First-principles data

Q: What does ωB97M-V/SMD//B3LYP-D4 give for the Si-H bond of Si(SiH$_{3}$)$_{2}$(OH)-H, a cluster model of Si, cleaved in water by HF$_{2}$⁻ with NH$_{4}$⁺ (associative reaction path, 1 M etchant as a preformed complex, 3 added explicit waters) (remark: this method missed its lab check)?
A: The Gibbs free energy of the reactant complex relative to the separated reactants at 25 °C is 25.8 kJ mol⁻¹, the free energy of activation from the separated reactants to the first transition state at 25 °C (Si–F bond formation with 2 hydrogen transfers) is 59.4 kJ mol⁻¹, the Gibbs free energy of the intermediate (adduct) relative to the separated reactants at 25 °C is 37.5 kJ mol⁻¹, the ΔG$_{TS2}$ (Si-H breaking + H transfer, T = 25 °C, relative to the free reactants) is 72.3 kJ mol⁻¹ and the ΔG of the product complex vs. separated reactants (25 °C) is -62.2 kJ mol⁻¹.

Q: What does HSE06 on r²SCAN geometries give for the F-43m phase of ZnTe with Cl-for-Te substitution at 6.25% of the Te positions (doping level 1.1×10²¹ cm⁻³) (ordered doping with neutral centers, lattice parameters constrained to undoped r2SCAN+rVV10 values, excluding spin-orbit coupling) (remark: not checked against measurements)?
A: The rms electron–defect scattering matrix element of the dopant multiplied by supercell volume Ω, for q = 1.03 Å⁻¹ at 0.39 eV from the conduction band edge is 120 eV Å³.

Q: What does r2SCAN give for a near-interface N vacancy with incorporated F in the Si$_{3}$N$_{4}$/Si(001) stack (distance from interface 1 into the amorphous Si$_{3}$N$_{4}$: 0.3 Å) (remark: one site in one model; the carrier is trapped on other atoms nearby; the defect moves or rebonds away from this site; includes a wider rearrangement of the stack; its depth differs with its charge; not checked against measurements)?
A: The binding energy of F relative to a free F atom (positive if bound), charge state 0 before and after binding is 6.97 eV.

Task: estimate the B3LYP-D4/C-PCM result for the second intermediate in the aqueous cleavage of the Si-N bond of Si(NH2)F2-N(SiH3)2 (a cluster model of silicon nitride) by HO2⁻ (keeping its O-O bond) (3 further explicit waters, etchant at 1 mol/L, associative path; at this point: adduct).
Answer: r(Si–N_leaving) 1.745 Å, length of the new Si-O bond 1.678 Å and ∠(new ligand–central atom–leaving group) 127 °

Task: estimate the harmonic transition-state theory on r²SCAN+rVV10//rev-vdW-DF2 result for the reaction N(CH3)2* → CH3NCH2* + H* on Al-terminated Al3Ta(110) precovered with 8.6 O per nm² (1.4 nm² cell) (remark: the same calculation in rev-vdW-DF2 missed its lab check on clean surfaces' barriers; the surface itself rearranges; the layer rearranges into a lower form than its reference; the layer has a lower arrangement that the search missed; counts from the reactant's rearranged layer; the search may have missed a lower arrangement of the layer).
Answer: log₁₀ of the forward rate constant k$_{f}$ (s⁻¹) at 200 °C -3.3, log₁₀ of the forward rate constant k$_{f}$ (s⁻¹) at 300 °C -0.3 and log₁₀ of the forward rate constant k$_{f}$ (s⁻¹) at 400 °C 1.8

Q: What does transition-state theory with Eckart tunneling on PBE0-D3(BJ)//ωB97X-D3(BJ) give for the gas-phase protolysis Ti(CH3)2Cp2 + HCOOH → Ti(HCOO)(CH3)2Cp + CpH (remark: the same calculation in ωB97M-V missed its lab check on rates; part of the path wasn't followed, so the barrier may be higher)?
A: The base-10 logarithm of the limiting high-pressure rate constant k$_{∞}$ in cm³ molecule⁻¹ s⁻¹ at 100 °C is -26.1, the base-10 logarithm of the limiting high-pressure rate constant k$_{∞}$ in cm³ molecule⁻¹ s⁻¹ at 200 °C is -23.8, the base-10 logarithm of the limiting high-pressure rate constant k$_{∞}$ in cm³ molecule⁻¹ s⁻¹ at 300 °C is -22.2 and the base-10 logarithm of the limiting high-pressure rate constant k$_{∞}$ in cm³ molecule⁻¹ s⁻¹ at 400 °C is -21.0.

Task: estimate the HSE06-D3(BJ)//r²SCAN+rVV10 result for the reaction ZrBr* + F* + HBr(g) → ZrBr2* + HF(g) at a top Zr atom (originally bonded to 6 F; already out on the surface, 6.4 Å from its lattice site) on surface-fluorinated monoclinic ZrO$_{2}$(-111) (F coverage: 18.0 atoms/nm²) (with surface reconstruction, 1.33 nm² surface cell) (remark: not checked against measurements; the surface has many rebuilt forms, and lower ones may exist; the surface is metastable, as it has a lower form).
Answer: ΔE$_{rxn}$ for the ligand-uptake step 0.11 eV

Q: What does harmonic transition-state theory on optB88-vdW//rev-vdW-DF2 give for the reaction Al(CH3CH(CH2)CH3)(EtCp)* → Al(EtCp)* + CH3CH(CH2)CH3* on Al-terminated RuAl(100) (remark: the same calculation in rev-vdW-DF2 missed its lab check on barriers)?
A: The log₁₀ of the forward rate constant k$_{f}$ (s⁻¹) at 200 °C is 5.6, the log₁₀ of the forward rate constant k$_{f}$ (s⁻¹) at 300 °C is 7.2, the log₁₀ of the forward rate constant k$_{f}$ (s⁻¹) at 400 °C is 8.3 and the lg(k$_{rev}$/s⁻¹) at 300 °C, site-normalised, unit coverages is 9.5.